Compound & Space group & System & Theory & Electron band mass [m_0] \\
\hline
KLaTi2O6 & Amm2 & on the lattice of KLaZr2O6 & PBEsol & 1.98 \\